Simulation summary

optB88-vdW//rev-vdW-DF2 predicts that the reaction CH3N(CH2)CH2CN(CH)CH3* → CH3N(CH)CH2CN(CH)CH3* + H* on Al/Co-terminated CoAl(110) (remark: not checked against measurements) has a Δ_rE for separately adsorbed species of -0.01 eV.
r2SCAN predicts that the Si_{Hf}-Si_{Hf} associate in baddeleyite-type hafnium oxide (in the q = 0 charge state) (remark: such values missed their lab check) has an initial-state O 1s core-level binding energy shift relative to the pristine crystal for an atom 1.4 Å from the defect center of -0.47 eV, an initial-state O 1s core-level binding energy shift relative to the pristine crystal for an atom 1.9 Å from the defect center of 0.20 eV, an O 1s binding energy shift from the defect-free crystal in the initial-state approximation, for one atom 2.1 Å from the defect centre (lower value of 2 site types at this distance) of 0.55 eV, an initial-state O 1s core-level shift (CLS, binding-energy scale) from pristine bulk for one atom in the shell 2.1 Å from the defect center, higher in value of the shell's 2 site classes of 0.66 eV, an initial-state O 1s core-level binding energy shift relative to the pristine crystal for an atom 2.4 Å from the defect center of 0.14 eV and an initial-state O 1s core-level binding energy shift relative to the pristine crystal for an atom 2.9 Å from the defect center of 0.20 eV.
HSE06-D3(BJ)//r2SCAN+rVV10 gives the reaction Y* + 3 F* + 2 HCl(g) → Y vacancy + YFCl2(g) + 2 HF(g) at a top Y atom (originally bonded to 8 F) on (010) YF3 surface (surface area of 1.66 nm² per cell) (remark: r2SCAN+rVV10 missed its lab check on which materials etch) a ΔE_overall per atom removed of 5.90 eV.
RPBE//PBE0-D3(BJ) gives the gas-phase reaction RuO4 → RuO3 + O (remark: not checked against measurements) a reaction enthalpy at 298 K of 449.6 kJ mol⁻¹.
scalar-relativistic r2SCAN gives the I–Hg pair (neutral atoms, isolated) (lowest-lying state found, taken as positive with the positive pole at Hg) a dipole moment at a separation of 0.9 Å of -0.12 D, a dipole moment at a separation of 1 Å of -1.01 D, a dipole moment at a separation of 1.1 Å of -1.54 D, a dipole moment at a separation of 1.2 Å of -1.52 D, a dipole moment at a separation of 1.3 Å of -1.27 D and a dipole moment at a separation of 1.4 Å of -1.01 D.
RPBE + harmonic transition-state theory on rescaled r2SCAN geometries and vibrations predicts that O migration by the interstitial mechanism in TaC [Fm-3m] (under 1 bar each of H2O and H2, as if the solution stayed dilute and no compound formed) (remark: not checked against measurements) has a log10 P (permeability in atoms/m/s, T = 100 °C) of -55.0, a log10 P (permeability in atoms/m/s, T = 400 °C) of -21.4 and a log10 P (permeability in atoms/m/s, T = 800 °C) of -5.7.
CCSD(T)//ωB97X-D3(BJ) gives ion-pair production in the gas phase (e + NbOCl → NbO⁺ + Cl⁻ + e) (remark: not checked against measurements; some of this molecule's thresholds have a large triples correction) a 0 K thermochemical limit for the reaction of 8.10 eV.
HSE06 predicts that H_S in free-standing monolayer 2H-WS2 (remark: a lower bound, as the guest's own compounds aren't counted; not checked against measurements) has a formation energy of the neutral defect under W-rich conditions, with μ_H referenced to H2 gas of 1.52 eV and a formation energy of the neutral defect under S-rich conditions, with μ_H referenced to H2 gas of 2.90 eV.
a collision-limit estimate on ωB97M-V//PBE0-D3(BJ) predicts that the gas-phase reaction [In(OtBu)]2 → 2 In(OtBu) (remark: not checked against measurements) has an upper-limit estimate of log10(k_∞ / s⁻¹) at T = 200 °C of 3.3, an upper-limit estimate of log10(k_∞ / s⁻¹) at T = 300 °C of 6.2 and an upper-limit estimate of log10(k_∞ / s⁻¹) at T = 400 °C of 8.2.
HSE06 predicts that wurtzite AlN alloyed with Mg and Ta at 33.3% and 16.7% of the cation sites, respectively (zero pressure, one Al24Mg16Ta8N48 SQS, single-domain state) (remark: the same calculation in r2SCAN+rVV10 missed its lab check; uncertain, as one strain is very soft; functionals disagree widely) has a piezoelectric strain constant d33 of 40.1 pm/V.
RPBE//rev-vdW-DF2 gives BO adspecies on the Si termination of NiSi2(111) (remark: the same calculation in rev-vdW-DF2 missed its lab check) a formation energy w.r.t. BH3(g) + H2O(g) + H2(g) of -0.87 eV.
r2SCAN predicts that the Ru_{Y} defect in cubic yttrium oxide (at the 8a Wyckoff position with 6 O nearest neighbours, average distance 2.28 Å) (remark: the spin is unsure) has a number of unpaired electrons (q = -3) of 2, a number of unpaired electrons (q = -4) of 1, a Ru site-projected magnetic moment inside the PAW augmentation sphere, defect charge +4 of 0.98 μB, a Ru site-projected magnetic moment inside the PAW augmentation sphere, defect charge +3 of 1.59 μB, a Ru site-projected magnetic moment inside the PAW augmentation sphere, defect charge +2 of 2.19 μB and a Ru site-projected magnetic moment inside the PAW augmentation sphere, defect charge +1 of 1.64 μB.
r2SCAN+rVV10 gives interstitial Zn in zinc-blende InAs [F-43m] a zinc Bader net charge at a total defect charge of +2 of 0.63 e.
r2SCAN+rVV10 gives Mo adatom on a free-standing 1H-MoS2 monolayer with two neighbouring V_S2 column vacancies, top and bottom S missing in each (activated state for permeation through the membrane) (remark: a lower path may be missing) a vertical distance from the sheet midplane of 1.06 Å, a QTAIM charge of Mo of 0.52 e, an atomic moment of molybdenum by Hirshfeld analysis of 0.00 μB, a net spin magnetization of 0 μB, a d_min(Mo-Mo) of 2.40 Å and a shortest Mo-S distance of 2.52 Å.
ωB97M-V//ωB97X-D3(BJ) predicts that gaseous ZnEt(nPr) (name: ethyl(propyl)zinc) has an ionization energy without geometry relaxation of 8.64 eV.
optB88-vdW//rev-vdW-DF2 gives Ni/Si-terminated NiSi(111) with adsorbed CH2NH (remark: the same calculation in rev-vdW-DF2 missed its lab check on binding energies) a G_ads (harmonic), 10 Pa, 200 °C of -1.00 eV, a G_ads (harmonic), 10 Pa, 300 °C of -0.72 eV and a G_ads (harmonic), 10 Pa, 400 °C of -0.44 eV.